{"compound": "AlCu₅NiRu", "space_group": "Pmm2, orthorhombic", "method": "DFT (PBEsol)", "volume [Å³/atom]": 11.8}